First-principles data

## PF$_3$⁺ + AuCl + 2e⁻ fragmentation channel of gas-phase AuCl(PF$_3$) under electron impact
ωB97M-V//ωB97X-D3(BJ) results
remark: not checked against measurements
0 K thermochemical limit for the reaction: 13.59 eV

## gas-phase dissociative ionization e⁻ + Rh(Me-amd)(cod) → Rh(Me-amd)⁺ + cod + 2 e⁻, Me-amd: N,N'-dimethylacetamidinato, cod: 1,5-cyclooctadiene
B2GP-PLYP-D3(BJ)//ωB97X-D3(BJ) results
remark: not checked against measurements
0 K thermochemical limit for the reaction: 10.51 eV

## gas-phase dissociative ionization e⁻ + MnMe(CO) → MnMe + CO⁺ + 2 e⁻
CCSD(T)//ωB97X-D3(BJ) results
remark: not checked against measurements; spin-contaminated; a structure keeps a stray imaginary mode; a ground state's spin is unsure
0 K thermochemical limit for the reaction: 14.53 eV

## gas-phase dissociative electron attachment e⁻ + Zr(NH2)3(NMe2) → Zr(NH2)3⁻ + NMe2
r²SCAN-D4//ωB97X-D3(BJ) results
remark: not checked against measurements
0 K thermochemical limit for the reaction: 3.49 eV

## gas-phase dissociative electron attachment e⁻ + SiHMe2Cl → SiHMe2⁻ + Cl
CCSD(T)//ωB97X-D3(BJ) results
remark: not checked against measurements
0 K thermochemical limit for the reaction: 3.95 eV

## NCO⁺ + GeCl$_3$ + 2e⁻ fragmentation channel of gas-phase GeCl$_3$(NCO) under electron impact
ωB97M-V//ωB97X-D3(BJ) results
remark: not checked against measurements
0 K thermochemical limit for the reaction: 15.52 eV

## the gas-phase dissociative ionization e⁻ + BMeF2 → BMeF⁺ + F + 2 e⁻
CCSD(T)//ωB97X-D3(BJ) results
remark: not checked against measurements
0 K thermochemical limit for the reaction: 14.32 eV

## the gas-phase ion-pair formation e⁻ + AsO2H → AsO2⁺ + H⁻ + e⁻
CCSD(T)//ωB97X-D3(BJ) results
remark: not checked against measurements
0 K thermochemical limit for the reaction: 12.48 eV

## dissociative attachment (e + NbH → Nb⁻ + H, gas phase)
B2GP-PLYP-D3(BJ)//ωB97X-D3(BJ) results
remark: not checked against measurements; an atom's spin-orbit lowering may be too small
0 K thermochemical limit for the reaction: 1.98 eV

## gas-phase dissociative ionization e⁻ + CdMe → Cd + CH3⁺ + 2 e⁻
PBE0-D3(BJ)//ωB97X-D3(BJ) results
remark: not checked against measurements
0 K thermochemical limit for the reaction: 10.45 eV

## the gas-phase dissociative electron attachment e⁻ + Mg(NHMe)2 → Mg(NHMe)⁻ + NHMe
B2GP-PLYP-D3(BJ)//ωB97X-D3(BJ) results
remark: not checked against measurements
0 K thermochemical limit for the reaction: 2.15 eV

## the gas-phase ion-pair formation e⁻ + tmeda → (CH3)2NCH2CH2N(CH2)CH3⁺ + H⁻ + e⁻, parent molecule: tetramethylethylenediamine
PBE0-D3(BJ)//ωB97X-D3(BJ) results
remark: not checked against measurements
0 K thermochemical limit for the reaction: 8.30 eV